DFT results

With binary-encounter-Bethe (BEB) theory on Hartree-Fock orbitals with an ωB97M-V threshold, we obtain for gaseous SiMe2(NEt2) (name: (diethylamido)dimethylsilicon) (remark: not checked against measurements) a peak total electron-impact ionization cross section of 22.1 Å² and an electron energy at the peak of the ionization cross section of 72 eV.
Calculations on gaseous SiCl2(py) (name: dichloro(pyridine)silicon) with binary-encounter-Bethe (BEB) theory on Hartree-Fock orbitals with an ωB97M-V threshold (remark: not checked against measurements) yield a peak total electron-impact ionization cross section of 21.2 Å² and an electron energy at the peak of the ionization cross section of 70 eV.
Calculations on gaseous CrBr3 (name: chromium tribromide) with binary-encounter-Bethe (BEB) theory on Hartree-Fock orbitals with an ωB97M-V threshold (remark: not checked against measurements; its ionization threshold is unsure; Hartree-Fock's electronic state may differ from DFT's) yield a peak total electron-impact ionization cross section of 14.1 Å² and an electron energy at the peak of the ionization cross section of 66 eV.
Calculations on gaseous SiCl2(NHMe2) (name: dichloro(dimethylamine)silicon) with binary-encounter-Bethe (BEB) theory on Hartree-Fock orbitals with an ωB97M-V threshold (remark: not checked against measurements) yield a peak total electron-impact ionization cross section of 17.3 Å² and an electron energy at the peak of the ionization cross section of 70 eV.
With binary-encounter-Bethe (BEB) theory on Hartree-Fock orbitals with an ωB97M-V threshold, we obtain for gaseous RuH (name: ruthenium monohydride) (remark: not checked against measurements; its ionization threshold is unsure; Hartree-Fock's electronic state may differ from DFT's) a peak total electron-impact ionization cross section of 6.62 Å² and an electron energy at the peak of the ionization cross section of 66 eV.
Calculations on gaseous VCl4 (name: vanadium tetrachloride) with binary-encounter-Bethe (BEB) theory on Hartree-Fock orbitals with an ωB97M-V threshold (remark: not checked against measurements; its ionization threshold is unsure; Hartree-Fock's electronic state may differ from DFT's) yield a peak total electron-impact ionization cross section of 15.5 Å² and an electron energy at the peak of the ionization cross section of 72 eV.
With binary-encounter-Bethe (BEB) theory on Hartree-Fock orbitals with an ωB97M-V threshold, we obtain for gaseous Pt(OH)2 (name: dihydroxoplatinum) (remark: not checked against measurements; its ionization threshold is unsure; Hartree-Fock's electronic state may differ from DFT's; a ground state's spin is unsure) a peak total electron-impact ionization cross section of 8.78 Å² and an electron energy at the peak of the ionization cross section of 90 eV.
Calculations on gaseous OsOCl2 (name: dichlorooxoosmium) with binary-encounter-Bethe (BEB) theory on Hartree-Fock orbitals with an ωB97M-V threshold (remark: not checked against measurements; Hartree-Fock's electronic state may differ from DFT's) yield a peak total electron-impact ionization cross section of 11.6 Å² and an electron energy at the peak of the ionization cross section of 79 eV.
With binary-encounter-Bethe (BEB) theory on Hartree-Fock orbitals with an ωB97M-V threshold, we obtain for gaseous PMe3 (name: trimethylphosphine) (remark: not checked against measurements) a peak total electron-impact ionization cross section of 12.6 Å² and an electron energy at the peak of the ionization cross section of 69 eV.
Calculations on gaseous Ru(EtCp)Et (name: ethyl(ethylcyclopentadienyl)ruthenium) with binary-encounter-Bethe (BEB) theory on Hartree-Fock orbitals with an ωB97M-V threshold (remark: not checked against measurements; Hartree-Fock's electronic state may differ from DFT's) yield a peak total electron-impact ionization cross section of 27.9 Å² and an electron energy at the peak of the ionization cross section of 74 eV.
With binary-encounter-Bethe (BEB) theory on Hartree-Fock orbitals with an ωB97M-V threshold, we obtain for gaseous CCl3O (name: trichloromethoxy radical) a peak total electron-impact ionization cross section of 11.3 Å².
Calculations on gaseous HfOCl (name: chlorooxohafnium) with binary-encounter-Bethe (BEB) theory on Hartree-Fock orbitals with an ωB97M-V threshold (remark: not checked against measurements; Hartree-Fock's electronic state may differ from DFT's) yield a peak total electron-impact ionization cross section of 8.87 Å² and an electron energy at the peak of the ionization cross section of 72 eV.
Calculations on gaseous Zn(OH) (name: hydroxozinc) with binary-encounter-Bethe (BEB) theory on Hartree-Fock orbitals with an ωB97M-V threshold (remark: not checked against measurements) yield a peak total electron-impact ionization cross section of 4.87 Å² and an electron energy at the peak of the ionization cross section of 88 eV.
With binary-encounter-Bethe (BEB) theory on Hartree-Fock orbitals with an ωB97M-V threshold, we obtain for gaseous BF2Cl (name: chlorodifluoroborane) (remark: not checked against measurements) a peak total electron-impact ionization cross section of 5.94 Å² and an electron energy at the peak of the ionization cross section of 96 eV.
Calculations on gaseous Si(OMe)4 (name: tetramethoxysilane) with binary-encounter-Bethe (BEB) theory on Hartree-Fock orbitals with an ωB97M-V threshold (remark: not checked against measurements) yield a peak total electron-impact ionization cross section of 19.1 Å² and an electron energy at the peak of the ionization cross section of 86 eV.
Calculations on gaseous SnCl2(OH)2 (name: dichlorodihydroxotin) with binary-encounter-Bethe (BEB) theory on Hartree-Fock orbitals with an ωB97M-V threshold (remark: not checked against measurements) yield a peak total electron-impact ionization cross section of 12.0 Å² and an electron energy at the peak of the ionization cross section of 80 eV.
Calculations on gaseous Zn(MeCp)2 (name: bis(methylcyclopentadienyl)zinc) with binary-encounter-Bethe (BEB) theory on Hartree-Fock orbitals with an ωB97M-V threshold (remark: not checked against measurements) yield a peak total electron-impact ionization cross section of 29.7 Å² and an electron energy at the peak of the ionization cross section of 74 eV.
Calculations on gaseous CH2FCHF (name: 1,2-difluoroethyl radical) with binary-encounter-Bethe (BEB) theory on Hartree-Fock orbitals with an ωB97M-V threshold yield a peak total electron-impact ionization cross section of 6.17 Å².
Calculations on gaseous Al(OiPr)2 (name: diisopropoxoaluminium) with binary-encounter-Bethe (BEB) theory on Hartree-Fock orbitals with an ωB97M-V threshold (remark: not checked against measurements) yield a peak total electron-impact ionization cross section of 21.2 Å² and an electron energy at the peak of the ionization cross section of 78 eV.
With binary-encounter-Bethe (BEB) theory on Hartree-Fock orbitals with an ωB97M-V threshold, we obtain for gaseous SnH2I (name: dihydridoiodotin) (remark: not checked against measurements) a peak total electron-impact ionization cross section of 10.5 Å² and an electron energy at the peak of the ionization cross section of 52 eV.
With binary-encounter-Bethe (BEB) theory on Hartree-Fock orbitals with an ωB97M-V threshold, we obtain for gaseous CH3CO (name: acetyl radical) a peak total electron-impact ionization cross section of 5.68 Å².
Calculations on gaseous GeCl2(OMe2) (name: dichloro(dimethyl ether)germanium) with binary-encounter-Bethe (BEB) theory on Hartree-Fock orbitals with an ωB97M-V threshold (remark: not checked against measurements) yield a peak total electron-impact ionization cross section of 16.5 Å² and an electron energy at the peak of the ionization cross section of 72 eV.
Calculations on gaseous NbO2Cl (name: chlorodioxoniobium) with binary-encounter-Bethe (BEB) theory on Hartree-Fock orbitals with an ωB97M-V threshold (remark: not checked against measurements; Hartree-Fock's electronic state may differ from DFT's) yield a peak total electron-impact ionization cross section of 9.72 Å² and an electron energy at the peak of the ionization cross section of 84 eV.
Calculations on gaseous AuCl(PMe3) (name: chloro(trimethylphosphine)gold) with binary-encounter-Bethe (BEB) theory on Hartree-Fock orbitals with an ωB97M-V threshold (remark: not checked against measurements; Hartree-Fock's electronic state may differ from DFT's) yield a peak total electron-impact ionization cross section of 20.9 Å² and an electron energy at the peak of the ionization cross section of 72 eV.